PdNiSi₂ (space group Pmc2₁), Li_Pd center, 25% Li-doped; DFT (PBE); density of states within about 0.4 eV of the Fermi level: 0.283 states/eV per atom